First-principles data

When a Si dangling bond backed by two C and one N near the nitrided SiO2/4H-SiC(11-20) interface (0.6 Å into the 4H-SiC from interface 1, total charge 0, reaction: Si• + NH3 → Si-NH2 + H) is calculated with r2SCAN+rVV10 (remark: one path at one site in one model; the bonds that change differ from those named; not checked against measurements), the energy of the initial state relative to the neutral dangling bond alone and NH3 in the gas is -0.90 eV, the energy of the transition state relative to the neutral dangling bond alone and NH3 in the gas is 0.31 eV and the energy of the final state relative to the neutral dangling bond alone and NH3 in the gas is 0.08 eV.